Calculated properties

Compound & Symmetry & System & Method & Remark & Result & experimental value \\
\hline
lanthanum trialuminide (LaAl$_3$) & P6$_3$/mmc, hexagonal & - & PBE & doubtful & near-Fermi-level density of states (DOS, window half-width ≈ 0.2 eV) 0.552 states/eV per atom & - \\
InW$_3$ & Fm$\bar{3}$m, cubic & - & PBEsol & - & heat of formation 0.6 eV per atom & - \\
SrClF & F-43m & - & PBEsol & doubtful: the cell and its end members may not have kept one structure & formation energy referenced to the Fm$\bar{3}$m phases of SrF$_2$ and SrCl$_2$ 194.2 meV per atom & - \\
L12 TiPt3 & Pm-3m & - & r2SCAN & doubtful & near-Fermi-level density of states (DOS, window half-width ≈ 0.2 eV) 0.327 states/eV per atom & - \\
delta-titanium nitride & - & +1.6% axial strain in the [111] direction & PET-OMAD-S (machine-learned potential) & without LO-TO splitting & ω$_{max}$(Γ) 528 1/cm & - \\
Al2SbP & R-3m & - & RPBE & - & heat of formation -0.1 eV per atom & - \\
rock-salt sodium bromide & - & - & PBEsol+D3 & - & computed direct band gap 4.306 eV & band gap 7.5 eV (rock-salt, approximate) \\
Sr$_2$CaNSb & P4/mmm, tetragonal & - & PBEsol & - & cell volume per atom 26 Å^3/atom & - \\
Ta$_2$NbN$_3$ & P$\bar{6}$m2, hexagonal & - & r2SCAN+rVV10 & doubtful: it includes the strain energy of another functional's geometry & heat of formation -1.4 eV per atom & - \\
lithium nitrate & R-3c, No. 167 & - & LAK & - & computed energy band gap 3.7 eV & - \\
Zr$_2$HfCN$_2$ & P$\bar{3}$m1, trigonal & - & SevenNet-0 (machine-learned potential) & - & lowest zone-center optical phonon frequency (negative if imaginary) 88.61 1/cm & - \\
GaAlSb2 & P-4m2 & -1.2% biaxial strain in the (001) plane & r2SCAN & - & cell volume per atom 29 Å^3/atom & - \\
YPd$_2$Si$_2$ & I4/mmm, tetragonal & - & PBE & - & near-Fermi-level density of states (DOS, window half-width ≈ 0.2 eV) 0.496 states/eV per atom & - \\
ordered InP$_{0.5}$Sb$_{0.5}$ & R3m, rhombohedral & - & LDA & - & computed energy band gap 0.0 eV & - \\
Pd$_2$CuSb & P3m1, trigonal & - & PET-OMat-S (machine-learned potential) & - & cell volume per atom 17 Å^3/atom & - \\
SrGaGeH & P3m1, trigonal & +0.5% equibiaxial strain in (0001) & LDA & - & elastic strain energy 0.476 meV per atom; mean in-plane stress σ$_∥$ (positive = tensile) 0.828 GPa & - \\